intermetallic NbMo (space group P4/nmm) by r2SCAN => mean Bader charge (Nb) 0.37 e, mean Bader charge (Mo) -0.37 e
intermetallic AgAu₄Zn₃ (space group P4/mmm) by r2SCAN => mean Bader charge (Ag) 0.16 e, mean Bader charge (Au) -0.51 e, mean Bader charge (Zn) 0.62 e
vanadium palladium germanide V₁₂PdGe₃ (space group Pmmm) by r2SCAN => mean Bader charge (V) 0.50 e, mean Bader charge (Pd) -1.82 e, mean Bader charge (Ge) -1.40 e
lanthanum bismuth oxide LaBi₅O₉ (space group Cm) by r2SCAN => mean Bader charge (La) 2.20 e, mean Bader charge (Bi) 1.85 e, mean Bader charge (O) -1.27 e
strontium iridium arsenide Sr₃Ir₂As₄ (space group C2/m) by r2SCAN => mean Bader charge (Sr) 1.40 e, mean Bader charge (Ir) -0.67 e, mean Bader charge (As) -0.72 e
magnesium cobalt germanide MgCo₆Ge₆ (space group Immm) by r2SCAN => mean Bader charge (Mg) 1.66 e, mean Bader charge (Co) -0.19 e, mean Bader charge (Ge) -0.09 e
strontium metasilicate (space group Pna2₁) by r2SCAN => mean Bader charge (Sr) 1.67 e, mean Bader charge (Si) 3.31 e, mean Bader charge (O) -1.66 e
barium magnesium uranium oxide Ba₄MgU₃O₁₂ (space group C2/m) by r²SCAN+U => mean Bader charge (Ba) 1.58 e, mean Bader charge (Mg) 1.77 e, mean Bader charge (U) 2.66 e, mean Bader charge (O) -1.34 e
yttrium nickel germanide YNiGe₃ (space group I4mm) by r2SCAN => mean Bader charge (Y) 1.73 e, mean Bader charge (Ni) -0.51 e, mean Bader charge (Ge) -0.41 e
intermetallic W₃Al₈ (space group C2/m) by r2SCAN => mean Bader charge (W) -3.60 e, mean Bader charge (Al) 1.35 e
intermetallic Sc₂PdGa₂ (space group C2/m) by r2SCAN => mean Bader charge (Sc) 1.57 e, mean Bader charge (Pd) -1.40 e, mean Bader charge (Ga) -0.87 e
bismuth gallium iridium oxide BiGa₂IrO₈ (space group Cmmm) by r2SCAN => mean Bader charge (Bi) 2.59 e, mean Bader charge (Ga) 2.04 e, mean Bader charge (Ir) 2.16 e, mean Bader charge (O) -1.10 e